First-principles data

CsSn3Br7 (C2/m) by r2SCAN+rVV10 → formation energy from the elements -1.03 eV atom⁻¹
Nb6Mo5Pd (Immm, no. 71) by r2SCAN → formation energy from the elements -0.14 eV atom⁻¹
La3Au4Ga4 (Immm, no. 71) by r2SCAN → formation energy from the elements -0.81 eV atom⁻¹
Cs3CuTeS9 (Cmce, no. 64) by r2SCAN+rVV10 → formation energy from the elements -0.64 eV atom⁻¹